fluorinated α-Al2O3(0001), with 10.2 F per nm², ligand transfer F* + Sn(acac)2 → acac* + SnF(acac), which hands acac to a top Al atom (originally bonded to 2 O and 2 F), 1.37 nm² cell by ωB97M-V//r2SCAN+rVV10 (remark: not checked against measurements; the starting site has a lower form) => energy of the most strongly bound state found relative to the separated reactants -3.43 eV, ΔE from the most strongly bound state found to the isolated products 1.93 eV
amorphous InGaZnO4 with a surface OH density of 6.9 nm⁻², band of the antisymmetric Si-Cl stretch of Cl bonded to Si (2 modes per cell) at the reacting site after the step O-H* + O-Si(SiCl3)Cl2* → (O)2Si(SiCl3)Cl* + HCl (earlier: Si2Cl6 binds at O-H and loses Cl as HCl; SiCl3 = trichlorosilyl), simulation cell of 1.2 nm² by r2SCAN+rVV10 (remark: one small patch, and a learned potential made the glass; the product may have lower forms) => avg. bond length (stretching bonds) 2.048 Å, Cartesian force constant of the bonded pair projected onto the bond axis 14.9 eV/Å², assigned motion's contribution to the vibrational band 71 %
superlattice of alternating (111) layers of perovskite CaTiO3 and CaHfO3, alternating slabs of 1 and 1 cation planes, no applied stress, P21/c, pseudocubic basis (a ≤ b ≤ c), constant-strain value for one domain at 0 K by PBEsol (remark: the same calculation in r2SCAN+rVV10 missed its lab check; r2SCAN+rVV10 overestimates undoped CaTiO3's permittivity) => secant permittivity along the layer normal between ±1 MV/cm 50.8, ΔP_⊥ at an out-of-plane field of 1 MV/cm 4.41 μC/cm2, stored energy density U at 1 MV/cm along the stacking direction 2.19 J/cm³
amorphous In-Ga oxide (In:Ga = 1:5), O atom (bonded to 3 Ga at 1.86 to 1.93 Å), defect-free, quenched sample 3 by LAK on r2SCAN geometries (remark: such values missed their lab check; a learned potential made the glass) => ¹⁷O quadrupolar coupling constant C_Q 5.79 MHz
missing O atom with H added, near the boundary of amorphous SiO2 on amorphous InGaZnO4, in the amorphous SiO2, 5.6 Å away from interface 1 by HISS (remark: one site in one model; a lower state of another sort isn't counted; not checked against measurements) => energy gain on capture of a free H atom (positive if bound), Fermi level at the a-InGaZnO4 conduction band minimum 3.92 eV
H/Si(100)-(2×1) (1 ML, one H per dimer atom), C atom (in C5H5Ni; bonded to H, 2 C and Ni; one of 5 alike) of the adsorbed product of the step Si-H* + NiCp2 → Si-Ni(C5H5)* + CpH, surface concentration Γ = 0.85 nm⁻² by PBEsol ΔSCF on r2SCAN+rVV10 geometries (remark: not checked against measurements; the product may have lower forms; less sure, as electrons probably drifted into a level that the hole pulls down) => shift in C 1s core ionisation energy relative to carbon attached to 4 H in CH4 gas -1.60 eV
ZrC (Fm-3m), interstitial Mn by optB86b-vdW on r2SCAN geometries (remark: not checked against measurements) => dissolution energy of Mn, referenced to bulk Mn 5.77 eV
Ta4N5 (I4/m), Ir on Ta's site, rich limits set by the pure elements or spontaneous vacancies, ignoring other compounds by r2SCAN (remark: not checked against measurements) => Ir impurity formation energy in the Ta-rich limit, referenced to bulk Ir 5.40 eV, Ir impurity formation energy in the N-rich limit, referenced to bulk Ir 3.44 eV
4H-SiC(0001), with one H on each top Si atom, after replacing 3.1 H per nm² by Br, reaction H(surface) + 1/2 Br2(g) → Br(surface) + 1/2 H2(g), 0.98 nm² cell by RPBE//r2SCAN+rVV10 (remark: r2SCAN+rVV10 missed its lab check on metals; on the hexagonally stacked one of this polytype's two terraces) => mean ΔE_rxn from zero up to this coverage -1.02 eV
polar orthorhombic HfO2 (Pca2₁) with C on 1.56% of anion sites, charge-compensated by vacancies on 1.56% of O sites, Hf32CO62 periodic cell, no epitaxial constraint, relaxed lattice by HSE06 (remark: not checked against measurements) => lattice constant a 5.225 Å, cell parameter b 5.053 Å, c-axis lattice parameter 5.080 Å
amorphous In-Ga-Zn oxide (In:Ga:Zn = 1:2:1), O atom (neighbours Ga at 1.85 Å (which has 4 O), Ga at 1.86 Å (5 O), Zn at 2.08 Å (4 O); 3.37 Å from the defect) at an O vacancy with one H 3.9 Å away (charge -1; as H on metal; the missing O was bonded to 1 In and 2 Ga; the metals nearest to the vacant site are In at 1.4 Å, Ga at 1.7 Å, Zn at 2.2 Å, Ga at 2.8 Å and Zn at 3.6 Å) by LAK ΔSCF on r2SCAN geometries (remark: not checked against measurements; a learned potential made the glass; metals trap two of the electrons, and in HSE06 such forms are almost never as stable as charge +1; without the cell's charged background, about 0.2 eV higher per unit of positive charge) => O 1s core-level binding energy shift relative to the O average in the defect-free film -0.09 eV
amorphous Al3O3N, reaction Al-O + HBr → Al-Br + H-O of one molecule with one Al-O bond, at one 1.74 Å bond picked for a low transition state, with the attacked Al bonded to 2 O and 2 N, and the leaving O to 3 Al at angles of 90° and 124° to the bond, in the product by r2SCAN+rVV10 (remark: a learned potential made the glass; other bonds change too; the molecule falls apart with no barrier; the attacked bond doesn't fully break) => Al···O separation of the attacked centre and the leaving atom 1.85 Å, Al(attacked)–Br(molecule) distance 2.93 Å, separation of the migrating hydrogen from the molecule-derived bromine 2.79 Å, internuclear distance r from the migrating H to the leaving-group O 0.98 Å
gas-phase reaction Al(GeH3)Cl2 → AlCl2 + GeH3 by a collision-limit estimate on r2SCAN-D4//PBE0-D3(BJ) (remark: not checked against measurements) => upper-limit estimate of log10(k_∞ / s⁻¹) at T = 200 °C -12.0, upper-limit estimate of log10(k_∞ / s⁻¹) at T = 300 °C -6.9, upper-limit estimate of log10(k_∞ / s⁻¹) at T = 400 °C -3.2
(100) facet of LiF, ligand transfer F* + BFCl2 → Cl* + BF2Cl, which hands Cl to a top Li atom (originally bonded to 5 F), cell area 1.18 nm² by HSE06-D3(BJ)//r2SCAN+rVV10 (remark: not checked against measurements) => adsorption energy of the unreacted molecule (negative = exothermic) -1.08 eV, ΔE_r from isolated reactants to desorbed products -0.49 eV, energy of reaction from the isolated reactants to the adsorbed products, without desorption -0.84 eV, E_des of the gaseous product 0.35 eV
α-cristobalite SiO2(101) with 4.9 single silanols per nm², etch step (*O)SiF(CH3)2 + HF(g) + NH3(g) → *OH + NH3(g) + SiF2(CH3)2(g) (HF breaking the last Si-O back bond, with NH3 as the proton's relay), 1.63 nm² cell by transition-state theory on HSE06-D3(BJ)//r2SCAN+rVV10 with a CCSD(T) cluster correction (remark: r2SCAN+rVV10 missed its lab check on barriers; a barrierless path may exist; a higher saddle may lie on the way; a proton is already shared or passed in the adsorbed state; the products lie above the transition state) => log₁₀ of the surface reaction rate constant k (s⁻¹) from the adsorbed state at 25 °C -3.1, log₁₀ of the surface reaction rate constant k (s⁻¹) from the adsorbed state at 250 °C 3.8, log₁₀ of the surface reaction rate constant k (s⁻¹) from the adsorbed state at 600 °C 7.5
NH2 adspecies on the Al termination of Ni2Al3(10-11) by r2SCAN+rVV10//rev-vdW-DF2 (remark: the same calculation in rev-vdW-DF2 missed its lab check) => formation energy referenced to gas-phase NH3 and H2 -1.74 eV